DFT results

[r2SCAN] Cs5AgF6 (C2/m): computed direct band gap = 3.71 eV